{"compound": "wurtzite aluminum nitride", "system": "beryllium at the aluminum position complexed with zinc at the aluminum position, in its lowest form at each charge", "method": "HSE06 hybrid DFT", "remark": "the pair may not be bound; not checked against measurements", "relaxation volume at charge -2, Fermi level at the top of the valence band [Å^3]": 0.7, "relaxation volume of the defect with charge -2, electron chemical potential at the CBM [Å^3]": -13.3, "strain derivative of the defect formation energy, dE_f/dε, for biaxial tension in the (001) plane, q = -2, EF at the VBM [meV/%]": -217, "minimum ∂E_form/∂ε over orientations, uniaxial tension along [100] with lateral relaxation, charge state -2, Fermi level at Ev [meV/%]": -79, "max. dE_f/dε over orientations (uniaxial stress ∥ [100], tensile ε > 0, q = -2, EF = E_VBM) [meV/%]": -76}
{"compound": "hydroxylated bixbyite Y2O3(111) surface with 3.1 bridging OH groups per nm²", "system": "Zn atom (in C2H5Zn; bonded to C, and to 2 O of the surface) of the adsorbed product of the step O-H* + ZnEt2 → O-ZnEt* + C2H6, coverage 0.52 per nm²", "method": "r2SCAN ΔSCF on r2SCAN+rVV10 geometries", "remark": "not checked against measurements; the product may have lower forms", "Zn 2p3/2 binding energy shift with respect to the Zn atom bonded to 2 C in ZnEt2 vapour [eV]": -2.48, "initial-state part of the Zn 2p3/2 shift (relative to Zn bonded to 2 C in gaseous ZnEt2) [eV]": -1.36, "final-state (screening) part of the Zn 2p3/2 shift (relative to Zn bonded to 2 C in gaseous ZnEt2) [eV]": -1.12}
{"compound": "diffusion of the Si vacancy along the (114)[1-10] symmetric tilt grain boundary in C11b WSi2", "method": "r2SCAN meta-GGA", "remark": "not checked against measurements", "migration barrier in the easiest direction minus the bulk's, plus the segregation energy [eV]": -1.91}
{"compound": "amorphous SiO2 with 4.1 OH groups/nm²", "system": "C atom (in C4H10AlO; bonded to 3 H and Al) of reacted AlMe2(OiPr) (split into C4H10AlO (on O) and CH3 (on Si)), coverage 0.69 per nm²", "method": "r2SCAN ΔSCF on r2SCAN+rVV10 geometries", "remark": "not checked against measurements; one small patch, and a learned potential made the glass; the surface is metastable, as it has a lower form; other products may be lower", "ΔEB(C 1s) relative to gaseous Me2AlOiPr (reference C bound to 3 H and Al) [eV]": 0.04}
{"compound": "SiO2/4H-SiC(1-100) interface", "system": "O atom (bonded to 3 Si at 1.72 to 1.84 Å; 4.8 Å from the defect's centre; 5.9 Å into the amorphous SiO2 from the other interface) at an O vacancy (charge +2; 4.6 Å into the amorphous SiO2 from the interface) in a stack", "method": "PBEsol ΔSCF on HSE06 geometries", "remark": "atoms' shifts narrowly missed their lab check; one small model of the interface; atoms move off their sites", "final-state contribution to the O 1s core-level shift relative to the mean line inside defect-free amorphous SiO2 [eV]": -0.32}
{"compound": "clean copper (111) surface", "system": "reaction Ta(NMe2)5 → Ta(NMe2)4* + NMe2* (dissociative adsorption), 0.88 nm² cell", "method": "RPBE//r2SCAN+rVV10", "remark": "r2SCAN+rVV10 missed its lab check on barriers; crowded by its periodic images", "activation barrier from the adsorbed state [eV]": 2.53, "apparent barrier referenced to separated reactants [eV]": 3.31, "reverse reaction barrier [eV]": 1.04, "overall energy barrier (largest rise from any state to a later one) [eV]": 3.31}
{"compound": "Si2H6(ads) on Rh(211) with an initial acetylacetonate coverage of 1.7 per nm²", "system": "1.78 nm² cell, acac: acetylacetonate", "method": "optB88-vdW//rev-vdW-DF2", "remark": "the same calculation in rev-vdW-DF2 missed its lab check on clean surfaces; it may split as it lands", "adsorption energy E_ads (negative = bound) [eV]": -0.46}
{"compound": "reaction AlH(acac)* → Al(acac)* + H* on Al/Cu-terminated η2-CuAl(001) (axes b < c < a)", "system": "acac: acetylacetonate", "method": "r2SCAN+rVV10//rev-vdW-DF2", "remark": "this method puts whole depositions too far uphill", "surface reaction energy ΔE, each adsorbate in its own cell [eV]": 0.76}